formula; theory; remark; result
Si₂Cl₆ on Si-terminated NbSi₂(101̄2); optB88-vdW//rev-vdW-DF2; the same calculation in rev-vdW-DF2 missed its lab check on binding energies; "harmonic free energy of adsorption at 10 Pa (200 °C) 0.64 eV; harmonic free energy of adsorption at 10 Pa (300 °C) 0.90 eV; harmonic free energy of adsorption at 10 Pa (400 °C) 1.16 eV"
gas-phase reaction Al(C2H5)2Cl → Al(C2H5)Cl + C2H5; RPBE//PBE0-D3(BJ); not checked against measurements; reaction enthalpy at 298 K 271.0 kJ/mol
formation of [Co(NH₃)₅(H₂O)]²⁺ from [Co(NH₃)₄(H₂O)₂]²⁺ and NH₃ in aqueous solution with release of H₂O; ωB97M-V/C-PCM//B3LYP-D4 with no outer waters; the same calculation in ωB97M-V/SMD missed its lab check; log10 of the binding constant at 25 °C 2.4
dissociative electron ionisation of an isolated BiCl₂ molecule giving neutral BiCl, Cl⁺ and 2 outgoing electrons; r2SCAN-D4//ωB97X-D3(BJ); not checked against measurements; thermochemical threshold energy at 0 K 15.83 eV